Simulation summary

[r²SCAN] amorphous mixed oxide of indium, gallium and zinc in the atomic proportions 1:3:6, Ga atom (bonded to 4 O; 3.51 Å from the defect) at an O vacancy (charge +2; the missing O was bonded to 2 Ga and 1 Zn; nearest metals Ga at 1.6 Å, Ga at 2.0 Å, Zn at 2.4 Å, Ga at 3.3 Å and Zn at 3.3 Å) (remark: such values missed their lab check; a learned potential made the glass; includes a lasting rearrangement of the glass): nuclear quadrupole coupling constant C_Q of ⁷¹Ga = 15.5 MHz, asymmetry parameter η of the electric field gradient tensor = 0.51
[r²SCAN] a-In-Ga-O (cation ratio In:Ga = 2:1), In atom (bonded to 5 O; to 6 O without the defect; 2.37 Å from the defect) at an O vacancy (charge +2; the missing O was bonded to 4 In; nearest metals In at 2.2 Å, In at 2.4 Å, In at 2.6 Å, In at 2.7 Å and In at 3.5 Å) (remark: such values missed their lab check, which had only other elements; a learned potential made the glass): ¹¹⁵In quadrupolar coupling constant C_Q = 309 MHz, asymmetry parameter η of the electric field gradient tensor = 0.34
[optB86b-vdW on r2SCAN geometries] tetragonal Ta4N5 (No. 87), interstitial niobium (Nb_i) diffusion (remark: not checked against measurements): migration barrier Em (∥ [001]) = 5.34 eV, upper bound on the migration barrier for three-dimensional diffusion = 5.34 eV, solution energy at the highest saddle point, relative to bulk Nb = 5.58 eV
[rev-vdW-DF2] bilayer of BiTeCl (Te-Bi-Cl from the bottom) in AbC BcA stacking, stacking notation starts at the bottom, capitals mark anions (remark: not checked against measurements): electrostatic potential offset between vacuum plateaus (top minus bottom) = -1905.6 mV, in-plane rigid-layer mode frequency = 12.3 cm-1, rigid-layer LBM frequency = 22.9 cm-1
[HSE06 ΔSCF] SiO2 film on Si3N4, N atom (bonded to 3 Si at 1.69 to 1.80 Å; 2.8 Å from the defect's centre; 1.5 Å into the amorphous Si3N4 from the interface) at an N dangling bond (backed by two Si) with Se in place of the N (charge 0; 4.2 Å into the amorphous Si3N4 from the interface) in a stack (remark: atoms' shifts narrowly missed their lab check; one small model of the interface): nitrogen 1s binding energy minus its average over the interior of the amorphous Si3N4 lacking the defect = -0.09 eV
[rev-vdW-DF2] SiHF3 adsorbed on Si-terminated ZrSi2(021) (c < a < b) (remark: this method missed its lab check on binding energies): ΔG of adsorption at 200 °C and a pressure of 10 Pa, harmonic adsorbate model = 0.89 eV, ΔG of adsorption at 300 °C and a pressure of 10 Pa, harmonic adsorbate model = 1.10 eV, ΔG of adsorption at 400 °C and a pressure of 10 Pa, harmonic adsorbate model = 1.31 eV
[ωB97M(2) with measured sublimation enthalpies and rev-vdW-DF2's formation energy of the solid] the reaction Sc(Me-amd)Cp2(g) + SiH4(g) → ScSi(s) + 5/2 CpH(g) + 3/2 HCN(g) + 13/4 H2(g) + 1/4 N2(g), Me-amd: N,N'-dimethylacetamidinate (remark: the same calculation in ωB97M-V missed its lab check): reaction enthalpy ΔH at T = 298 K = 5.18 eV
[binary-encounter-Bethe (BEB) theory on G0W0 levels//ωB97X-D3(BJ)] gaseous Ga(NEt2), name: (diethylamido)gallium (remark: not checked against measurements): Maxwellian electron-impact ionization rate coefficient at Te = 2 eV = 8.4e-16 m³/s, Maxwellian electron-impact ionization rate coefficient at Te = 3 eV = 5.2e-15 m³/s, Maxwellian electron-impact ionization rate coefficient at Te = 5 eV = 2.8e-14 m³/s, Maxwellian electron-impact ionization rate coefficient at Te = 10 eV = 1.3e-13 m³/s
[r²SCAN] a-In-Zn-O (cation ratio In:Zn = 1:2), O atom (bonded to 1 In and 3 Zn; 3.32 Å from the defect) at an O vacancy holding one H (charge -1; as H on metal; the missing O was bonded to 2 In and 2 Zn; nearest metals Zn at 1.9 Å, In at 1.9 Å, Zn at 2.4 Å, In at 2.6 Å and Zn at 3.0 Å) (remark: such values missed their lab check; a learned potential made the glass; it may ionize in a larger cell; metals trap two of the electrons, and in HSE06 such forms are almost never as stable as charge +1): ¹⁷O C_Q = 2.02 MHz, asymmetry parameter η of the electric field gradient tensor = 0.89
[r2SCAN with HSE06 band edges] InAlP2 (P-4m2), Mn on In's site, in the growth that favours it most, with chemical potentials relative to the elements of -0.71 eV for Mn and -0.25 eV for In (remark: the defect may not keep this charge in a larger cell; not checked against measurements): formation energy in the +2 charge state with the Fermi level at the valence band maximum = 1.33 eV, formation energy in the -2 charge state with the Fermi level at the valence band maximum = 4.56 eV
[r²SCAN] cubic ZrN (No. 225), triaxial tension, σ1 = σ2 = σ3 (remark: past the first instability in r2SCAN): d_min(Zr–N) at peak stress (neighbor pairs of the unstrained lattice) = 2.66 angstrom, d_max(Zr–N) at peak stress over pairs that are neighbors at zero strain = 2.66 angstrom
[r2SCAN+rVV10] Zn_6 on single-layer MoSe2, minimum-energy piled-up or vertical arrangement: min. d(Zn–Zn), intracluster = 2.52 angstrom, distance to the nearest surface Se atom = 2.90 angstrom, net atomic charge summed over the cluster, Bader method = 0.40 e, total Hirshfeld spin moment of the cluster = 0.0 Bohr magnetons, E_adh (vs. isolated cluster at its as-adsorbed geometry, positive if bound) = 1.28 eV
[transition-state theory on RPBE with r2SCAN+rVV10's prefactor] single Pd adatom at a type-A step edge (square microfacet) of Os(0001) (remark: the same calculation in r2SCAN+rVV10 missed its lab check on barriers): single-path rate of terrace migration by hopping at 25 °C = 9.3e+08 s⁻¹, single-path rate of terrace migration by hopping at 100 °C = 4.4e+09 s⁻¹, single-path rate of terrace migration by hopping at 250 °C = 2.6e+10 s⁻¹, single-path rate of terrace migration by hopping at 400 °C = 6.9e+10 s⁻¹
[rev-vdW-DF2//r2SCAN+rVV10] fluorinated anatase TiO2(101), with 5.2 terminal F and 5.2 bridging F per nm², after adsorbing 5.2 HF per nm², removal of one surface atom as TiF4(g), simulation cell with a 1.16 nm² cross-section parallel to the surface (remark: not checked against measurements; a rebuilt layer, which a real surface needn't reach; an upper bound): energy cost of removal at the easiest site found, with any ligands abstracted from the surface = 3.47 eV
[r2SCAN on r2SCAN+rVV10 geometries] clean Mo(110) surface, surface Mo atom (bonded to 10 Mo, and to N of the adsorbate; 0.2 Å above the adsorbate-free surface's top heavy atom; one of 3 alike) beside intact adsorbed Hf(NEtMe)4, θ = 0.65 nm⁻²: ground-state Bader charge of Mo = 0.11 e, Bader charge on core-ionised Mo, counting the hole's positive charge = -0.34 e, spread of initial-state Mo 3d5/2 binding-energy shifts over like sites (maximum minus minimum) = 0.07 eV
[r²SCAN] bulk diffusion of Pd in Ru (remark: this method missed its lab check): Em of the Pd–vacancy complex on Ru sites = 2.38 eV
[HISS] 4H-SiC, magnesium-titanium pair (Mg_Si–Ti_Si), on two quasi-cubic Si lattice sites, total spin moment 2 μB in the 0 charge state and 1 μB in the -1 charge state (remark: the spin is unsure): configuration-coordinate difference ΔQ between the q = 0 and q = -1 equilibrium geometries = 0.83 amu^½ Å, largest shift in atomic position between the relaxed 0 and -1 charge states = 0.08 angstrom
[harmonic transition-state theory on RPBE//rev-vdW-DF2] the reaction Si2H6* → SiH3SiH2* + H* on Ir(211) precovered with 1.6 acac per nm², 1.82 nm² cell, acac: acetylacetonate (remark: the layer has a lower arrangement that the search missed; the search may have missed a lower arrangement of the layer; the saddle is mainly another motion than the bond's breaking; may be too fast, as any rise to the separated fragments isn't counted; a reactant or product has no intact minimum): log₁₀ of the reaction probability per gas-surface collision at 300 °C, without blocking by the layer = -8.2
[ωB97M-V/SMD//B3LYP-D4] first TS of aqueous Zr-O scission in Zr(OH)F2-OZr(OH)3 (ZrO2 cluster model) by H2O2, its O-O bond preserved, 3 further explicit waters, etchant at 1 mol/L, a path on which the metal first binds the new group; at this point: Zr-O forms: Wiberg bond index (WBI) for the Zr-O bond to the departing group = 0.94, intrinsic atomic orbital (IAO) charge on the Zr center = 1.85 e, leaving-oxygen IAO charge = -0.82 e, Wiberg bond order of the Zr–O bond being formed = 0.09
[r2SCAN ΔSCF] amorphous mixed oxide of indium, gallium and zinc in the atomic proportions 2:3:1, O atom (neighbours Ga at 1.98 Å (which has 4 O), In at 2.16 Å (6 O), In at 2.33 Å (5 O), In at 2.56 Å (6 O); 2.78 Å from the defect) at interstitial H (charge -1; as H on metal; nearest metals Ga at 1.7 Å, In at 2.2 Å, Ga at 2.8 Å, Zn at 2.9 Å and In at 3.0 Å) (remark: not checked against measurements; a learned potential made the glass; usually not the lowest form at this charge; includes a lasting rearrangement of the glass; without the cell's charged background, about 0.2 eV higher per unit of positive charge): ΔBE(O 1s) relative to the O mean in the defect-free film = -0.35 eV
[HSE] diamond-cubic Ge (No. 227), indium-sulfur pair (In_Ge–S_Ge), most stable configuration of each charge state: V_rel (q = -1, EF = VBM) = 12.3 Å^3, relaxation volume (charge state -1, electron reservoir at the CBM) = 4.2 Å^3, minimum dE_f/dε over defect orientations for biaxial tensile strain in the (001) plane, q = -1, EF at the VBM = -92 meV/%, (dE_f/dε_∥)_max over orientations, (001) biaxial strain, tension positive, q = -1, EF = E_VBM = -32 meV/%, minimum ∂E_form/∂ε over orientations, uniaxial tension along [110] with lateral relaxation, charge state -1, Fermi level at Ev = -95 meV/%, max. dE_f/dε over orientations (uniaxial stress ∥ [110], tensile ε > 0, q = -1, EF = E_VBM) = 4 meV/%
[RPBE//r2SCAN+rVV10] initially bare β-Si3N4(10-10), after adsorbing 0.8 HBr per nm², 1.32 nm² cell (remark: a rebuilt layer, which a real surface needn't reach): shift of the vacuum level from the unmodified surface, relative to the potential deep in the slab = -0.15 eV
[GGA-PBEsol] cubic Rh (No. 225), foreign In atom on the (111) crystal face, unreconstructed vicinal (332), close-packed B-type steps (triangular microfacet), terrace width 12.3 Å, one In per 8.0 Å of step length, In adatom at an hcp terrace site (remark: converged only to about 0.04 eV): work function change relative to the clean surface = -0.34 eV
[HSE] zinc-blende Si0.5Ge0.5, tin-vacancy pair (Sn_Ge–V_Si), an ordered alloy, charge 0, spin 1, about C3v symmetry, nucleus: Sn with 3 Si at 2.69 to 2.70 Å, part of the defect, 3.12 Å from the atom with the most spin (remark: the ground state is unsure; probably depends on the cell's size): local spin population from Voronoi analysis = -0.018 electrons, local s-channel spin population (PAW-sphere projection) = -0.014 electrons, integrated p spin density inside the atomic PAW sphere = -0.044 electrons, d-projected spin magnetization within the atom's PAW sphere = 0.031 electrons, f-electron spin density integrated over the atomic PAW sphere = 0.001 electrons